ωB97M-V//ωB97X-D3(BJ) gives the gas-phase dissociative ionization e⁻ + HfMeF3 → HfMeF2⁺ + F + 2 e⁻ (remark: not checked against measurements) an Eth (thermochemical, 0 K) of 14.39 eV.
PBE0-D3(BJ)//ωB97X-D3(BJ) gives the gas-phase dissociative ionization e⁻ + Ir(EtCp)(CO) → Ir(CO)⁺ + EtCp + 2 e⁻ (remark: not checked against measurements; a ground state's spin is unsure) an Eth (thermochemical, 0 K) of 11.81 eV.
B2GP-PLYP-D3(BJ)//ωB97X-D3(BJ) gives the gas-phase dissociative electron attachment e⁻ + iPr → CH3CH + CH3⁻ (parent molecule: isopropyl radical) (remark: not checked against measurements; a ground state's spin is unsure) an Eth (thermochemical, 0 K) of 4.18 eV.
CCSD(T)//ωB97X-D3(BJ) predicts that the gas-phase dissociative electron attachment e⁻ + SiHMe2 → SiMe2⁻ + H (remark: not checked against measurements) has an Eth (thermochemical, 0 K) of 2.34 eV.